Computed values

Compound & Space group & Case & Method & Remark & Result \\
\hline
ordered Mg$_{0.5}$Hg$_{0.5}$O & R-3m, rhombohedral & In-on-Mg substitution (InMg), sublattice concentration 1/13 & r2SCAN & - & unit-cell edge length a 3.204 angstrom; unit-cell parameter c 18.14 angstrom; average bond length at the dopant site (6 nearest neighbors) 2.172 angstrom; relative change in volume per atom 0.808 % \\
ordered Hf$_{0.75}$Zr$_{0.25}$S$_{1.75}$Te$_{0.25}$ & P3m1, trigonal & P-on-S substitution (PS) (site 4 of 7), sublattice concentration 1/28 & rVV10 & - & substitution energy 2.6 eV \\
TaW$_{3}$S$_{4}$Se$_{4}$ & Pm, monoclinic & - & r²SCAN+D3(BJ) & - & unit-cell edge length a 5.661 angstrom; lattice parameter b 3.273 angstrom; unit-cell parameter c 12.75 angstrom \\
Sc$_{5}$PtNi$_{4}$ & P4/mmm, tetragonal & neutral Sc-site vacancy (VSc) (site 3 of 3), supercell size: 40 atoms & r²SCAN+SOC & - & average DOS within approximately ±0.4 eV of the Fermi level 0.639 states/eV per atom \\
In$_{5}$GaAs$_{6}$ & P3m1, trigonal & neutral In-site vacancy (VIn) (site 4 of 5), 36-site supercell, all Δμ = 0 relative to the elemental phases & r²SCAN+D3(BJ)-ATM & doubtful & E$_{form}$ 3.7 eV \\
wurtzite InAs & P63mc & Ge substituting for In, 1 in 18 & HSE06 & doubtful & substitution energy 1.5 eV \\
potassium manganese trichloride (KMnCl$_{3}$) & P4/mbm, tetragonal & (100) face, slab thickness = 3.4 Å & r2SCAN & not the ground state & surface energy σ 0.3 J/m2 \\
HfZrCN & P3m1, trigonal & (11-20) face, slab thickness = 8.0 Å & AM05 & doubtful: it includes the strain energy of another functional's geometry & surface energy σ 3.1 J/m2 \\
ordered Hf$_{0.75}$Ti$_{0.25}$O$_{2}$ & Pm, monoclinic & - & HSE06 & - & calculated width of the largest electronic gap close to E$_{F}$ 3.940 eV; calculated energy gap between occupied and unoccupied states 3.940 eV \\
Hf$_{3}$Zr$_{3}$TaN$_{8}$ & R-3m, rhombohedral & - & r2SCAN & - & unit-cell edge length a 6.373 angstrom; unit-cell parameter c 15.69 angstrom \\
MgCdHgS$_{3}$ & P3m1, trigonal & - & r2SCAN & - & unit-cell edge length a 4.122 angstrom; unit-cell parameter c 20.12 angstrom \\
KAuBr$_{3}$ & - & (100) thin film, thickness ≈ 11 Å, indices referred to the ordered cell, I substituted for the outermost Br & PBEsol & - & electron affinity (EA) 4.9 eV \\
YZr$_{5}$Ti$_{6}$Ir$_{6}$ & Cm, monoclinic & mid pair & SevenNet-l3i5 (machine-learned potential) & doubtful: the cell, or its vacuum, may be too small for this result & E$_{int}$ of the pair (< 0 for attraction) 0.013 eV \\
Hf$_{5}$Rh$_{4}$Cu & P4/mmm, tetragonal & neutral Cu-on-Rh antisite (CuRh) (next to 1 Cu, 8 Hf and 5 Rh), supercell size: 40 atoms & LDA & - & average DOS within approximately ±0.4 eV of the Fermi level 0.799 states/eV per atom \\
strontium hydride fluoride (SrHF) & P4/nmm, tetragonal & O-on-F substitution (OF), sublattice concentration 1/8 & r2SCAN & - & net μ$_{spin}$ per cell 0.970 μB; maximum site-projected spin moment 0.157 μB \\
Pd$_{5}$Cu$_{7}$ & C2/m, monoclinic & Pt-on-Pd substitution (PtPd) (next to 10 Cu and 2 Pd), 20% Pt doping & r2SCAN & - & average DOS within approximately ±0.4 eV of the Fermi level 0.498 states/eV per atom \\
silver metaborate (AgBO$_{2}$) & C2/c, monoclinic & (001) face, slab thickness = 9.5 Å & HSE12 & - & ionization potential (IP) 7.7 eV \\
WFe$_{2}$Ni & I-4m2, tetragonal & Mn-on-W substitution (MnW), sublattice concentration 1/8 & PBEsol & doubtful & unit-cell edge length a 3.598 angstrom; unit-cell parameter c 7.111 angstrom; average bond length at the dopant site (12 nearest neighbors) 2.495 angstrom; relative change in volume per atom -0.932 % \\
CuZrBr6 & C2 & neutral Br vacancy (next to 1 Cu), 32-atom cell, from the pure elements & LDA & doubtful: it includes the strain energy of another functional's geometry & E$_{form}$ 1.0 eV \\
ordered Mg$_{0.25}$Zn$_{0.75}$S & Cm, monoclinic & (010) face, slab thickness = 5.8 Å & SG4 & - & ionization potential (IP) 6.1 eV \\
Sc2FeAg & P4/mmm & (110) surface, 6.6 Å film & r2SCAN & doubtful & work function Φ 3.8 eV \\
CaMgAgGa & F-43m & (110) surface, 4.9 Å film & LDA & - & average DOS within approximately ±0.2 eV of the Fermi level 0.529 states/eV per atom \\
RaS$_{2}$ & C2/c, monoclinic & As-on-S substitution (AsS), sublattice concentration 1/16 & PBEsol & - & substitution energy 1.8 eV \\
SrAs & Immm, orthorhombic & (100) face, slab thickness = 11.4 Å & HSE06 & - & electron affinity (EA) 2.7 eV \\
K$_{2}$MnCl$_{4}$Br$_{2}$ & I4/mmm, tetragonal & - & HISS & - & magnetic moment 0.3 μB per atom \\
Co$_{3}$Si & Cmcm, orthorhombic & (100) face, slab thickness = 9.3 Å & BLYP & - & average DOS within approximately ±0.2 eV of the Fermi level 1.053 states/eV per atom; spin polarization near the Fermi level -49.58 %; maximum site-projected spin moment 1.484 μB \\
La$_{3}$RhAl$_{3}$Ge$_{2}$ & P31m, trigonal & neutral Ge-on-Al antisite (GeAl), 27-site supercell, all Δμ = 0 relative to the elemental phases & r²SCAN+SOC & - & E$_{form}$ 0.2 eV \\
Ba$_{8}$RhAu$_{4}$ & R-3m, rhombohedral & - & rev-vdW-DF2 & - & average DOS within approximately ±0.4 eV of the Fermi level 0.661 states/eV per atom \\
Ag$_{4}$Al & I4/m, tetragonal & - & r2SCAN & - & atomic volume 17 A^3/atom \\
V11Ir & C2/m & neutral V vacancy (site 2 of 5), 24-atom cell, V-rich & PBEsol & doubtful: it relaxed to a cell whose proportions differ from the given one's by over 8% & E$_{form}$ 3.1 eV \\
AuCuIn$_{2}$Te$_{4}$ & I-42m, tetragonal & Tl-on-In substitution (TlIn), sublattice concentration 1/8 & HSE06 & - & calculated width of the largest electronic gap close to E$_{F}$ 0.288 eV; calculated energy gap between occupied and unoccupied states 0.288 eV \\
ordered GaP$_{0.5}$Sb$_{0.5}$ & Pmc2$_{1}$, orthorhombic & - & r2SCAN & - & Debye temperature Θ$_{D}$ from the average sound velocity 335.7 K \\